Computed values

With SevenNet-0+D3(BJ) (machine-learned potential), we obtain for ordered Ga₀.₅Al₀.₅N (Pm, #6) a formation energy of -1.08 eV per atom.

Calculations on cubic KGeI₃ with DFT (r2SCAN) yield a formation energy of -0.95 eV per atom.